Simulation summary

When Pca2₁ HfO$_{2}$ (film orientation (111), biaxial strain +2%, switching mode uniform, path via tetragonal) is calculated with DFT (r2SCAN) (remark: the same calculation in r2SCAN+rVV10 missed its lab check; the tetragonal structure is no minimum here, so the path may pass by others; real films switch at far lower fields), the intrinsic coercive field from the path's steepest slope (forward) is 14.7 MV/cm and the intrinsic coercive field from the path's steepest slope (backward) is 14.6 MV/cm.
When polar orthorhombic (Pca21) Hf0.5Zr0.5O2 with Sc on 3.12% of the cation sites and Ta on 3.12% of the cation sites (stress-free, one quasi-random Hf15Zr15ScTaO64 cell, uniform polarization reversal with oxygen crossing the cation planes, through Pbcm) is calculated with DFT-PBEsol (remark: the same calculation in r2SCAN+rVV10 missed its lab check; real films switch at far lower fields), the intrinsic coercive field from the path's steepest slope (forward) is 16.3 MV/cm and the intrinsic coercive field from the path's steepest slope (backward) is 16.3 MV/cm.
We ran DFT (r2SCAN) on polar orthorhombic (Pca21) ZrO2 with Sr on 3.12% of the cation sites and compensating vacancies on 1.56% of the O sites ((111) film at -1% biaxial strain, one quasi-random Zr31SrO63 cell, uniform polarization reversal through the tetragonal structure) (remark: the same calculation in r2SCAN+rVV10 missed its lab check; real films switch at far lower fields) and found that its intrinsic coercive field from the path's steepest slope (forward) is 8.4 MV/cm and its intrinsic coercive field from the path's steepest slope (backward) is 4.8 MV/cm.
When Ba-substituted polar orthorhombic HfO$_{2}$ with Ba on 3.12% of cation sites and 1.56% of the O sites vacant to compensate it ((001)-oriented film at 0% epitaxial strain, biaxial, one Hf$_{31}$BaO$_{63}$ special quasirandom structure, uniform switching through the Pbcm phase, oxygen ions passing through the cation planes) is calculated with r2SCAN+rVV10 (remark: this method missed its lab check; real films switch at far lower fields), the intrinsic coercive field from the path's steepest slope (forward) is 20.0 MV/cm and the intrinsic coercive field from the path's steepest slope (backward) is 18.4 MV/cm.